{"formula": "silver at the coincidence-lattice interface between Ru(0001) and the O-terminated (0001) face of α-quartz SiO₂", "case": "A = 0.82 nm² per solute, coincidence lattice of 13:4 surface meshes, azimuthal rotation 13.9°, SiO₂ strained by -0.9% and -0.9%", "xc": "r2SCAN", "remark": "this method missed its lab check; an idealized interface, with no sites tried inside the SiO2; the fracture surfaces are metastable; the bare oxygen-rich face may have a lower form", "ΔW_sep per solute atom (Rice-Wang), solute on the Ru fracture surface, negative for embrittlement [eV]": -0.26, "Δ(2γ_int), solute on the Ru fracture surface [J m-2]": -0.05}
{"formula": "Y at the Σ5 (310)[001] symmetric tilt grain boundary in fcc Cu", "case": "one solute atom per 0.81 nm²", "xc": "PBEsol", "remark": "only its sign in r2SCAN was checked against measurements", "Rice-Wang change in work of separation per solute atom, solute at its most stable site on either fracture surface (negative if embrittling) [eV]": 0.29}
{"formula": "B substituting for Si at the coincidence interface of Si-terminated CoSi2(111) with bcc Ta(110)", "case": "one solute atom per 1.22 nm², matched at 5:8 surface cells, rotated by 24.7°, Ta strained by 0.5% and -1.5%", "xc": "RPBE", "remark": "the same calculation in r2SCAN missed its lab check; an idealized interface, with no sites tried inside the Ta; the conductor would break within itself first", "ΔW_sep per solute atom (Rice-Wang), solute on the Ta fracture surface, negative for embrittlement [eV]": 0.60}
{"formula": "Ta_Al substitutional defect at the NiAl(110)/Ru(0001) coincidence-lattice interface", "case": "one solute atom per 0.93 nm², with Ru strained -0.2% and -2.2% to fit a 8:15 surface-cell match at 30° rotation", "xc": "PBEsol", "remark": "the same calculation in r2SCAN missed its lab check; an idealized interface, with no sites tried inside the Ru; the conductor would break within itself first", "ΔW_sep per solute atom (Rice-Wang), solute on the Ru fracture surface, negative for embrittlement [eV]": 2.37}
{"formula": "Re at the coincidence interface of Cu(111) with Ta-terminated WC-type TaN(0001)", "case": "one solute atom per 0.66 nm², matched at 4:3 surface cells, rotated by 30°, TaN strained by -0.6% and -0.6%", "xc": "PBEsol", "remark": "the same calculation in r2SCAN missed its lab check; an idealized interface, with no sites tried inside the TaN; the conductor would break within itself first", "solute-induced change in the work of separation per solute atom in the Rice-Wang model, solute on the TaN side after fracture (negative = embrittling) [eV]": 0.82}
{"formula": "Pd impurity at the Sigma 11 (113) symmetric tilt boundary about [11̄0] in fcc Ir", "case": "solute concentration at the boundary of 1 atom/0.86 nm²", "xc": "RPBE", "remark": "only its sign in r2SCAN was checked against measurements", "Rice-Wang change in work of separation per solute atom, solute at its most stable site on either fracture surface (negative if embrittling) [eV]": -0.80}
{"formula": "Ar at the Mo Σ3 (111) symmetric tilt GB with [11̄0] tilt axis (bcc)", "case": "solute concentration at the boundary of 1 atom/0.69 nm²", "xc": "PBEsol", "remark": "only its sign in r2SCAN was checked against measurements", "ΔW_sep per solute atom (Rice-Wang), as-cleaved solute site, negative for embrittlement [eV]": -4.44}
{"formula": "Ti-site Ni at the (131) twin boundary in the C54 phase of TiSi₂", "case": "one solute per 0.73 nm² of boundary, lattice parameters ordered a < b < c", "xc": "RPBE", "remark": "not checked against measurements", "ΔW_sep per solute atom (Rice-Wang), as-cleaved solute site, negative for embrittlement [eV]": -0.36}
{"formula": "Si-site Sb at the commensurate MoSi₂(110)/TaN(0001) heterointerface, with tetragonal MoSi₂ and Ta-terminated TaN of WC type", "case": "A = 0.71 nm² per solute, coincidence lattice of 4:9 surface meshes, azimuthal rotation 0.1°, TaN strained by 2.8% and 2.5%", "xc": "PBEsol", "remark": "the same calculation in r2SCAN missed its lab check; an idealized interface, with no sites tried inside the TaN; the conductor would break within itself first", "solute-induced change in the work of separation per solute atom in the Rice-Wang model, solute on the TaN side after fracture (negative = embrittling) [eV]": -2.75}
{"formula": "B at the coincidence interface of Ru(0001) with TiN(001)", "case": "one solute atom per 1.01 nm², matched at 16:11 surface cells, rotated by 4.3°, TiN strained by 3.1% and -0.2%", "xc": "RPBE", "remark": "the same calculation in r2SCAN missed its lab check; an idealized interface, with no sites tried inside the TiN", "solute-induced change in the work of separation per solute atom in the Rice-Wang model, solute on the TiN side after fracture (negative = embrittling) [eV]": 2.17}
{"formula": "interstitial H at the coincidence interface of B20 CoSi(001) with O-terminated α-quartz SiO2(0001)", "case": "A = 1.54 nm² per solute, coincidence lattice of 8:7 surface meshes, azimuthal rotation 0°, SiO₂ strained by 2.9% and 1.8%", "xc": "RPBE", "remark": "the same calculation in r2SCAN missed its lab check; an idealized interface, with no sites tried inside the SiO2; the partner has distorted; the host has moments that may be an artifact; the interface was relaxed in a higher electronic state; the conductor would break within itself first; the fracture surfaces are metastable; the bare oxygen-rich face may have a lower form", "solute-induced change in the work of separation per solute atom in the Rice-Wang model, solute on the CoSi side after fracture (negative = embrittling) [eV]": -0.41}
{"formula": "In at the coincidence interface of Mo(110) with N-terminated TiN(111)", "case": "one solute atom per 0.98 nm², matched at 14:13 surface cells, rotated by 0.8°, TiN strained by 0.2% and -2.7%", "xc": "RPBE", "remark": "the same calculation in r2SCAN missed its lab check; an idealized interface, with no sites tried inside the TiN; the fracture surfaces are metastable", "solute-induced change in the work of separation per solute atom in the Rice-Wang model, solute on the TiN side after fracture (negative = embrittling) [eV]": -2.24}
{"formula": "C substituting for Si at the coincidence interface of C54 TiSi2(001) with Ru(0001)", "case": "one solute atom per 0.79 nm², matched at 1:3 surface cells, rotated by 29.9°, Ru strained by 2% and 1.4%, with a the shortest axis and c the longest", "xc": "RPBE", "remark": "the same calculation in r2SCAN missed its lab check; an idealized interface, with no sites tried inside the Ru; may depend strongly on the coverage; the conductor would break within itself first", "solute-induced change in the work of separation per solute atom in the Rice-Wang model, solute on the TiSi₂ side after fracture (negative = embrittling) [eV]": -1.69}
{"formula": "Mg substituting for Al at the Σ5 (310)[001] symmetric tilt grain boundary in θ-CuAl₂", "case": "solute concentration at the boundary of 1 atom/0.91 nm²", "xc": "r2SCAN", "remark": "not checked against measurements", "Rice-Wang change in work of separation per solute atom, solute at its most stable site on either fracture surface (negative if embrittling) [eV]": 0.09, "ΔW_sep per unit area with the solute on its preferred fracture surface, at the most stable site [J m-2]": 0.02, "E(solute at its most stable site on either fracture surface) − E(solute substituted in bulk CuAl₂) [eV]": -0.32}
{"formula": "substitutional Ti at a Si site of the coincidence interface joining Si-terminated CoSi₂(111) to two graphene layers", "case": "1 solute per 1.10 nm², 3:7 surface-cell coincidence, twist 10.9°, graphene strain 0.1% and 0.1%", "xc": "r2SCAN+rVV10", "remark": "the same calculation in r2SCAN missed its lab check; an idealized interface, with no sites tried inside the graphene", "solute-induced change in the work of separation per solute atom in the Rice-Wang model, solute on the CoSi₂ side after fracture (negative = embrittling) [eV]": 0.01, "change in ideal work of separation per unit area on solute segregation, solute remaining on the CoSi₂ surface [J m-2]": 0.00}
{"formula": "Mn-for-Al substitution at the Al₃Sc(111)‖w-AlN(0001̄) (N-terminated) coincidence interface", "case": "A = 1.16 nm² per solute, coincidence lattice of 4:13 surface meshes, azimuthal rotation 13.9°, AlN strained by 3.2% and 3.2%", "xc": "r2SCAN", "remark": "this method missed its lab check; an idealized interface, with no sites tried inside the AlN; the conductor would break within itself first; the fracture surfaces are metastable", "solute-induced change in the work of separation per solute atom in the Rice-Wang model, solute on the Al₃Sc side after fracture (negative = embrittling) [eV]": 0.28, "change in ideal work of separation per unit area on solute segregation, solute remaining on the Al₃Sc surface [J m-2]": 0.04}